Simulation summary

Formula  Symmetry  Case  Theory  Result
Ti4Mo  P21/m  (100) surface, 8.9 Å film  HSE06  electron work function 3.83 eV
Hf2PdNi3Al2  P-4m2  -  r2SCAN  a-axis lattice constant 4.325 Å; c-axis length 6.182 Å